First-principles data

1. aqueous cleavage of the Ge-O bond of Ge(OH)3-OSiH3 (a cluster model of SiGe's oxide) by HF2⁻ with NH4⁺, associative route in 1 M pre-associated etchant with 3 extra explicit solvent waters: r2SCAN-D4/SMD//B3LYP-D4 (remark: this method missed its lab check; the change with temperature is unreliable; the vibrations don't confirm a saddle) decadic logarithm of the Eyring–Polanyi rate per bond in s⁻¹ at 80 °C with the pre-formed etchant complex at 1 mol dm⁻³ 7.7